ordered NbTe₀.₅S₁.₅ [Pm, monoclinic]
functional: r²SCAN+rVV10
average volume of niobium atoms by Bader partitioning: 13.4 Å³
average volume of tellurium atoms by Bader partitioning: 31.0 Å³
average volume of sulfur atoms by Bader partitioning: 24.4 Å³

PdRh₃Sr₂Sb₄ [P4̄m2, tetragonal]
functional: DFT-r2SCAN
average volume of strontium atoms by Bader partitioning: 18.9 Å³
average volume of rhodium atoms by Bader partitioning: 22.4 Å³
average volume of palladium atoms by Bader partitioning: 21.5 Å³
average volume of antimony atoms by Bader partitioning: 24.5 Å³

C₁₂H₄₂Cl₁₄N₆Pb [P1̄, triclinic]
functional: r²SCAN+rVV10
average volume of nitrogen atoms by Bader partitioning: 12.4 Å³
average volume of hydrogen atoms by Bader partitioning: 4.6 Å³
average volume of lead atoms by Bader partitioning: 23.5 Å³
average volume of carbon atoms by Bader partitioning: 8.3 Å³
average volume of chlorine atoms by Bader partitioning: 31.7 Å³

FeBaN₂ [C2/c, monoclinic]
functional: DFT-r2SCAN
average volume of barium atoms by Bader partitioning: 24.5 Å³
average volume of iron atoms by Bader partitioning: 9.4 Å³
average volume of nitrogen atoms by Bader partitioning: 15.7 Å³

Ga₂HgBr₈ [C2/m, monoclinic]
functional: r²SCAN+rVV10
average volume of mercury atoms by Bader partitioning: 21.3 Å³
average volume of gallium atoms by Bader partitioning: 12.6 Å³
average volume of bromine atoms by Bader partitioning: 37.4 Å³

AlFeMgO₄ [P4₁22, tetragonal]
functional: r²SCAN+U
average volume of magnesium atoms by Bader partitioning: 4.4 Å³
average volume of iron atoms by Bader partitioning: 7.3 Å³
average volume of aluminum atoms by Bader partitioning: 3.8 Å³
average volume of oxygen atoms by Bader partitioning: 13.6 Å³

Hf4TaRu5 [P4/mmm]
functional: DFT-r2SCAN
average volume of hafnium atoms by Bader partitioning: 12.8 Å³
average volume of tantalum atoms by Bader partitioning: 13.8 Å³
average volume of ruthenium atoms by Bader partitioning: 20.2 Å³

CaTlNaBr₄ [Imma, orthorhombic]
functional: r²SCAN+rVV10
average volume of sodium atoms by Bader partitioning: 10.5 Å³
average volume of thallium atoms by Bader partitioning: 33.0 Å³
average volume of calcium atoms by Bader partitioning: 13.9 Å³
average volume of bromine atoms by Bader partitioning: 43.3 Å³

InCu₃Se₄ [I4̄2m, tetragonal]
functional: DFT-r2SCAN
average volume of copper atoms by Bader partitioning: 14.7 Å³
average volume of indium atoms by Bader partitioning: 20.7 Å³
average volume of selenium atoms by Bader partitioning: 28.3 Å³

CsMn2V2O7Cl [Pma2]
functional: r²SCAN+U
average volume of cesium atoms by Bader partitioning: 38.0 Å³
average volume of manganese atoms by Bader partitioning: 10.6 Å³
average volume of vanadium atoms by Bader partitioning: 7.7 Å³
average volume of oxygen atoms by Bader partitioning: 16.8 Å³
average volume of chlorine atoms by Bader partitioning: 27.4 Å³

GaBeCsI₄ [P2₁/m, monoclinic]
functional: r²SCAN+rVV10
average volume of cesium atoms by Bader partitioning: 40.3 Å³
average volume of beryllium atoms by Bader partitioning: 2.6 Å³
average volume of gallium atoms by Bader partitioning: 25.5 Å³
average volume of iodine atoms by Bader partitioning: 48.7 Å³

Al₄Au₃Cu₄ [I4/mmm, tetragonal]
functional: DFT-r2SCAN
average volume of copper atoms by Bader partitioning: 14.4 Å³
average volume of gold atoms by Bader partitioning: 23.4 Å³
average volume of aluminum atoms by Bader partitioning: 6.9 Å³

ordered Y₃AuTe₀.₅Se₁.₅ [C2/m, monoclinic]
functional: r²SCAN+rVV10
average volume of yttrium atoms by Bader partitioning: 16.1 Å³
average volume of gold atoms by Bader partitioning: 35.9 Å³
average volume of tellurium atoms by Bader partitioning: 38.5 Å³
average volume of selenium atoms by Bader partitioning: 32.0 Å³

WCuCa₂O₆ [P2₁/c, monoclinic]
functional: r²SCAN+U
average volume of calcium atoms by Bader partitioning: 11.3 Å³
average volume of copper atoms by Bader partitioning: 8.9 Å³
average volume of tungsten atoms by Bader partitioning: 8.4 Å³
average volume of oxygen atoms by Bader partitioning: 12.7 Å³

Au₃K₇O₂ [I4/mmm, tetragonal]
functional: DFT-r2SCAN
average volume of potassium atoms by Bader partitioning: 22.5 Å³
average volume of gold atoms by Bader partitioning: 54.3 Å³
average volume of oxygen atoms by Bader partitioning: 20.9 Å³

tetragonal PdS
functional: DFT-r2SCAN
average volume of palladium atoms by Bader partitioning: 17.2 Å³
average volume of sulfur atoms by Bader partitioning: 17.6 Å³

CrMnIr6 [P4/mmm]
functional: DFT-r2SCAN
average volume of chromium atoms by Bader partitioning: 8.7 Å³
average volume of manganese atoms by Bader partitioning: 9.0 Å³
average volume of iridium atoms by Bader partitioning: 15.5 Å³

Ir₃Mg₂Si [Cmmm, orthorhombic]
functional: DFT-r2SCAN
average volume of magnesium atoms by Bader partitioning: 4.7 Å³
average volume of iridium atoms by Bader partitioning: 21.8 Å³
average volume of silicon atoms by Bader partitioning: 8.6 Å³

Ni2P2Se3S3 [P1]
functional: r²SCAN+rVV10
average volume of nickel atoms by Bader partitioning: 11.1 Å³
average volume of phosphorus atoms by Bader partitioning: 12.9 Å³
average volume of selenium atoms by Bader partitioning: 26.5 Å³
average volume of sulfur atoms by Bader partitioning: 24.3 Å³

TaAu₃Te₄ [P4̄3m, cubic]
functional: r²SCAN+rVV10
average volume of gold atoms by Bader partitioning: 26.9 Å³
average volume of tantalum atoms by Bader partitioning: 16.4 Å³
average volume of tellurium atoms by Bader partitioning: 35.7 Å³

Cu₃As₂O₈ [P1̄, triclinic]
functional: DFT-r2SCAN
average volume of copper atoms by Bader partitioning: 10.7 Å³
average volume of arsenic atoms by Bader partitioning: 7.5 Å³
average volume of oxygen atoms by Bader partitioning: 13.4 Å³

USc₂Rb₃Te₆ [C2/m, monoclinic]
functional: r²SCAN+rVV10
average volume of rubidium atoms by Bader partitioning: 29.5 Å³
average volume of scandium atoms by Bader partitioning: 12.3 Å³
average volume of uranium atoms by Bader partitioning: 24.3 Å³
average volume of tellurium atoms by Bader partitioning: 48.0 Å³

Mn5Co6Si [Immm]
functional: DFT-r2SCAN
average volume of manganese atoms by Bader partitioning: 10.3 Å³
average volume of cobalt atoms by Bader partitioning: 12.0 Å³
average volume of silicon atoms by Bader partitioning: 11.9 Å³

Ag12Au6Al [R-3]
functional: DFT-r2SCAN
average volume of silver atoms by Bader partitioning: 17.5 Å³
average volume of gold atoms by Bader partitioning: 20.1 Å³
average volume of aluminum atoms by Bader partitioning: 7.5 Å³

Cu₂Na₂Te₃ [C2/m, monoclinic]
functional: r²SCAN+rVV10
average volume of sodium atoms by Bader partitioning: 10.0 Å³
average volume of copper atoms by Bader partitioning: 15.0 Å³
average volume of tellurium atoms by Bader partitioning: 41.4 Å³

AgLuBaTeS₂ [P2₁/m, monoclinic]
functional: r²SCAN+rVV10
average volume of silver atoms by Bader partitioning: 19.8 Å³
average volume of barium atoms by Bader partitioning: 26.2 Å³
average volume of lutetium atoms by Bader partitioning: 14.2 Å³
average volume of tellurium atoms by Bader partitioning: 37.3 Å³
average volume of sulfur atoms by Bader partitioning: 29.0 Å³

La3Ni8Ga [R3m]
functional: DFT-r2SCAN
average volume of lanthanum atoms by Bader partitioning: 19.1 Å³
average volume of nickel atoms by Bader partitioning: 13.9 Å³
average volume of gallium atoms by Bader partitioning: 16.1 Å³

YbNaSe₂ [P6₃/mmc, hexagonal]
functional: r²SCAN+rVV10
average volume of sodium atoms by Bader partitioning: 9.9 Å³
average volume of ytterbium atoms by Bader partitioning: 15.1 Å³
average volume of selenium atoms by Bader partitioning: 37.4 Å³

C₁₂H₉BrN₂O₂S [P1̄, triclinic]
functional: r²SCAN+rVV10
average volume of carbon atoms by Bader partitioning: 10.2 Å³
average volume of hydrogen atoms by Bader partitioning: 5.6 Å³
average volume of oxygen atoms by Bader partitioning: 17.3 Å³
average volume of nitrogen atoms by Bader partitioning: 12.8 Å³
average volume of sulfur atoms by Bader partitioning: 5.6 Å³
average volume of bromine atoms by Bader partitioning: 40.4 Å³

Pb₂TlBrCl₄ [C2/m, monoclinic]
functional: r²SCAN+rVV10
average volume of thallium atoms by Bader partitioning: 31.3 Å³
average volume of lead atoms by Bader partitioning: 23.3 Å³
average volume of bromine atoms by Bader partitioning: 39.1 Å³
average volume of chlorine atoms by Bader partitioning: 27.9 Å³

C₂₆H₂₄Cl₂CoN₈O₁₀S₂ [P1̄, triclinic]
functional: r²SCAN+rVV10
average volume of chlorine atoms by Bader partitioning: 5.4 Å³

Au₅Rh₂La₄ [P2/m, monoclinic]
functional: DFT-r2SCAN
average volume of lanthanum atoms by Bader partitioning: 21.4 Å³
average volume of rhodium atoms by Bader partitioning: 21.9 Å³
average volume of gold atoms by Bader partitioning: 27.5 Å³